First-principles data

| Formula | Symmetry | Method | Result |
|---|---|---|---|
| YAgAu | P4/mmm | r2SCAN | nearest neighbours (Y–Ag) 3.01 Å; nearest neighbours (Y–Au) 3.02 Å |
| monoclinic HgNa₄F₇ | Cm, #8 | r2SCAN | nearest neighbours (Hg–F) 2.07 Å; nearest neighbours (Na–F) 2.12 Å |
| triclinic C₁₄H₂₈Co₃N₆O₂₀P₄ | P-1, #2 | r2SCAN+rVV10 | nearest neighbours (Co–O) 2.00 Å |
| orthorhombic Bi₂ZnRa₂ | Ibam, #72 | r2SCAN+rVV10 | nearest neighbours (Zn–Bi) 2.86 Å; nearest neighbours (Ra–Zn) 3.50 Å |
| tetragonal Cu₂CaSiS₄ | I-42m, #121 | r2SCAN | nearest neighbours (Si–S) 2.13 Å; nearest neighbours (Cu–S) 2.34 Å; nearest neighbours (Ca–S) 2.74 Å |
| LiCa3SbO6 | R-3c | r2SCAN | nearest neighbours (Sb–O) 1.98 Å; nearest neighbours (Li–O) 2.25 Å; nearest neighbours (Ca–O) 2.29 Å |
| orthorhombic PuTeBr | Cmcm, #63 | r2SCAN+rVV10 | nearest neighbours (Pu–Br) 2.87 Å; nearest neighbours (Pu–Te) 3.15 Å |
| orthorhombic Ga₅AuSr₂ | Cmcm, #63 | r2SCAN | nearest neighbours (Au–Ga) 2.58 Å; nearest neighbours (Ga–Ga) 2.59 Å; nearest neighbours (Sr–Ga) 3.22 Å; nearest neighbours (Sr–Au) 3.30 Å |
| orthorhombic CuNa₂H₃ | Cmce, #64 | r2SCAN | nearest neighbours (Cu–H) 1.63 Å; nearest neighbours (Na–H) 2.29 Å |
| RaAc2PtO5 | P4/mbm | r2SCAN | nearest neighbours (Pt–O) 2.03 Å; nearest neighbours (Ac–O) 2.44 Å; nearest neighbours (Ra–O) 3.02 Å |
| tetragonal AuRuSc₂ | P4/mmm, #123 | r2SCAN | nearest neighbours (Sc–Au) 2.84 Å; nearest neighbours (Sc–Ru) 2.84 Å |
| monoclinic C₇H₅IO | P2₁/c, #14 | r2SCAN+rVV10 | nearest neighbours (C–H) 1.08 Å; nearest neighbours (C–O) 1.22 Å; nearest neighbours (C–C) 1.38 Å; nearest neighbours (C–I) 2.10 Å |
| trigonal Sr₂RaSb₂ | P-3m1, #164 | r2SCAN+rVV10 | nearest neighbours (Sr–Sb) 3.29 Å; nearest neighbours (Ra–Sb) 3.77 Å |
| La2ZrN2S2 | I4/mmm | r2SCAN | nearest neighbours (Zr–N) 2.14 Å; nearest neighbours (Zr–S) 2.62 Å; nearest neighbours (La–N) 2.77 Å |
| tetragonal WVN | P4/nmm, #129 | r2SCAN | nearest neighbours (V–N) 2.06 Å; nearest neighbours (W–N) 2.06 Å |
| orthorhombic Pu₂ZnCuO₈ | Cmmm, #65 | r2SCAN | nearest neighbours (Cu–O) 1.88 Å; nearest neighbours (Pu–O) 1.88 Å; nearest neighbours (Zn–O) 1.90 Å |
| triclinic KSbSeS | P-1, #2 | r2SCAN+rVV10 | nearest neighbours (Sb–S) 2.44 Å; nearest neighbours (Sb–Se) 2.59 Å; nearest neighbours (K–S) 3.18 Å |
| monoclinic FeCe₈S₁₇ | C2/m, #12 | r2SCAN | nearest neighbours (Fe–S) 2.35 Å; nearest neighbours (Ce–S) 2.75 Å |
| Fe2ScTiO6 | R3 | r2SCAN+U | nearest neighbours (Ti–O) 1.91 Å; nearest neighbours (Fe–O) 2.00 Å; nearest neighbours (Sc–O) 2.03 Å |
| rock-salt CsBr | Fm-3m | r2SCAN+rVV10 | nearest neighbours (Cs–Br) 3.61 Å |
| tetragonal Pd₁₂Mg₃Y | P4/mmm, #123 | r2SCAN | nearest neighbours (Mg–Pd) 2.76 Å; nearest neighbours (Pd–Pd) 2.76 Å; nearest neighbours (Y–Pd) 2.83 Å |
| triclinic NaCm(SO₄)₂ | P-1, #2 | r2SCAN | nearest neighbours (S–O) 1.47 Å; nearest neighbours (Cm–O) 2.38 Å; nearest neighbours (Na–O) 2.38 Å |
| rhombohedral Y₈GeAs₃Te₄ | R-3m, #166 | r2SCAN+rVV10 | nearest neighbours (Y–Ge) 2.86 Å; nearest neighbours (Y–As) 2.87 Å; nearest neighbours (Y–Te) 3.11 Å |
| trigonal PuTlLiCl₆ | P-31c, #163 | r2SCAN+rVV10 | nearest neighbours (Li–Cl) 2.56 Å; nearest neighbours (Pu–Cl) 2.60 Å; nearest neighbours (Tl–Cl) 3.13 Å |